When a thin film exposing the (001) face of CaCo4Sn6 (about 9 Å thick (on the ordered crystal's own axes), with Si for the outermost Sn) is calculated with HSE12s, the workfunction is 4.94 eV. We ran HSE on HgS4Zn3 (Pmn2_1) and found that its calculated widest gap in the density of states around EF is 2.435 eV and its calculated gap between the highest occupied and lowest unoccupied levels is 2.435 eV. When v_Mn^0 (site 3 of 5) in quadruple perovskite BiMn7O12 (Cm) (40-atom cell) is calculated with DFT-LDA, the DOS within ~0.4 eV of EF is 0.213 states/eV per atom, the DOS spin polarization near EF is 89.20 %, the M_tot per cell is 48.99 μ_B and the max. atomic spin moment ms is 4.064 μ_B. When v_N^0 (next to 2 Hf, 2 Ti and 2 Zr) in Hf3N8Ti2Zr3 (Cm) (48-atom cell, from the pure elements) is calculated with PET-OMAD-S (machine-learned potential), the formation enthalpy is 3.16 eV. When Al2HgSe2Te2 (C2) is calculated with PET-OMAD-S (machine-learned potential), the volume is 28.5 Å^3/atom. We ran MS1 on the (010) surface of Cs2CaCd2S4 (C2/m) (8.4 Å film) and found that its ionization potential (IP) is 4.33 eV. We ran r2SCAN+rVV10 on Sb_Cd (next to 3 S and 1 Te) in Cd2S3Te3Zn4 (P3m1) (1 in 8) and found that its ΔE_sub is 2.72 eV. We ran HSE on In_Ga^0 (site 2 of 2) in Al3Ga2In2P7 (P1) (28-atom cell, from the pure elements) and found that its formation enthalpy is 0.39 eV. We ran HSE on the (100) surface of MgSc2Au2 (P4/mbm) (19.1 Å film) (remark: doubtful: it includes the strain energy of another functional's geometry) and found that its specific surface energy is 1.50 J m-2. When GaHPRb (P3m1) is calculated with HSE, the calculated widest gap in the density of states around EF is 2.554 eV and the calculated gap between the highest occupied and lowest unoccupied levels is 2.554 eV. We ran PBEsol+SOC on the AsCoNdO(101) surface (P4/nmm) (3.5 Å film) and found that its DOS within ~0.2 eV of EF is 1.316 states/eV per atom, its max. atomic spin moment ms is 2.927 μ_B and its maximum absolute site-resolved orbital moment m_orb is 1.797 μ_B. When the Hg2SiTe4(101) surface (I-42m) (16.7 Å film) is calculated with DFT-LDA, the ionization potential (IP) is 5.36 eV. We ran GGA-PBEsol on O_i^0 in OZr4 (R-3) (30-atom cell) and found that its DOS within ~0.4 eV of EF is 0.637 states/eV per atom. We ran N12 on the (010) surface of LaTl5Te4 (C2/m) (9.2 Å film) and found that its calculated band-gap energy is 1.13 eV. We ran PBEsol+D3(BJ) on AsP2S6 (P-31m) and found that its volume is 17.3 Å^3/atom. When NSc2Zn (Cmcm) is calculated with GGA-PBEsol, the bulk elastic modulus is 114 GPa.